Calculations on the (1 0 1) facet of Pd3CuIn2 [#123] (9.2 Å film) with r²SCAN yield a WF of 4.27 eV.
With r2SCAN+rVV10, we obtain for the (1 0 0) facet of Mg4PdAl [#97] (10.1 Å film) a WF of 3.66 eV.
With LDA, we obtain for a sheet of 1T-CrTe2 [P-3m1] (3 layers) a WF of 5.30 eV.
With r2SCAN+SOC, we obtain for the (001) surface of Ti4Pd4Au3 [I4/mmm] (15.7 Å film) a WF of 4.86 eV.
Calculations on the (1 0 0) facet of InGa2Sn [#129] (7.4 Å film) with LDA yield a WF of 4.23 eV.
With HSE06, we obtain for the (010) surface of MgZrNi2 [Amm2] (8.4 Å film) a WF of 3.66 eV.
Calculations on the (100) surface of LaSc2Ga4 [Immm] (6.1 Å film) with HSE06 yield a WF of 3.43 eV.
With r²SCAN, we obtain for the (0001) facet of RhCo3 [#194] (8.1 Å film) a WF of 4.92 eV.
Calculations on the (1 0 0) facet of TaNi2Al5 [#139] (9.8 Å film) with HSE06 yield a WF of 4.51 eV.
Calculations on the (100) surface of CaPtPdGa2 [P4/nmm] (6.1 Å film) with PBEsol yield a WF of 3.80 eV.
With PBEsol, we obtain for a thin film exposing the (0001) face of VCo3 (about 14 Å thick, with Ni for the outermost Co) a WF of 5.30 eV.
Calculations on the (1 0 0) facet of BaZn2InSn [#129] (4.6 Å film) with HISS yield a WF of 3.51 eV.
With SOGGA, we obtain for the (10-10) facet of Ti2Ni3Cu3 [#155] (3.9 Å film) a WF of 4.03 eV.
With vdW-DF3-opt2, we obtain for the (001) surface of YScIr [Pnma] (17.1 Å film) a WF of 3.29 eV.
Calculations on the (10-11) facet of AlB2-type HfB2 [#191] (19.2 Å film) with v2-sregTM yield a WF of 4.36 eV. Experiment gives HfB2 (P6/mmm) a work function of 3.54 eV (extrapolated to 0 K from linear high-temperature dependence).
Calculations on the (10-10) facet of CrPdAs [#189] (22.4 Å film) with r²SCAN yield a WF of 4.67 eV.
Calculations on the (10-11) facet of Mo6Cr7 [#166] (8.2 Å film) with PBEsol yield a WF of 4.35 eV.
With r²SCAN, we obtain for the (110) surface of Ta3MoSi2 [Fmm2] (6.5 Å film) a WF of 4.12 eV.
With PBEsol, we obtain for the (0 0 1) facet of SrPdP [#198] (12.7 Å film) a WF of 3.64 eV.
Calculations on a (110) film of HfAuAg (about 8 Å thick, with Cu for the outermost Ag) with HISS yield a WF of 4.42 eV.
With BEEF-vdW, we obtain for the (10-10) facet of LaCuIn [#189] (19.3 Å film) a WF of 3.06 eV.
Calculations on the (0 1 0) facet of Ti2TaMo6 [#12] (6.6 Å film) with PBEsol yield a WF of 4.81 eV.
Calculations on a thin film exposing the (110) face of FeSi2 (about 8 Å thick, with Co for the outermost Fe) with GAM yield a WF of 4.73 eV.
Calculations on a thin film exposing the (010) face of AgF2 (about 11 Å thick, with Br for the outermost F) with optB88-vdW yield a WF of 6.46 eV.
Calculations on the (11-20) facet of TiCoSn [#194] (8.8 Å film) with r2SCAN+rVV10 yield a WF of 4.69 eV.
With rev-vdW-DF2, we obtain for the (1 1 0) facet of PtAgCu2 [#123] (7.9 Å film) a WF of 5.10 eV.
Calculations on the (1 1 1) facet of YGa3 [#221] (14.6 Å film) with PBEsol yield a WF of 4.07 eV.
Calculations on the (1 1 0) facet of Mg5La2Y [#139] (10.3 Å film) with PBEsol yield a WF of 3.49 eV.
With PBEsol, we obtain for the (1 0 1) facet of AuAgIn4 [#123] (3.8 Å film) (remark: doubtful) a WF of 4.00 eV.
Calculations on the (11-20) facet of InSn [#187] (19.4 Å film) with HSE06 (remark: doubtful: the cells may differ in a second way, such as a distortion that only some of them made, so their differences needn't come from the stated change) yield a WF of 3.97 eV.
With r²SCAN, we obtain for the (0 0 1) facet of ZrNb2Mo2 [#63] (4.7 Å film) a WF of 4.31 eV.
With r2SCAN+SOC, we obtain for the (1 0 0) facet of PdPtGe [#119] (9.9 Å film) a WF of 4.94 eV.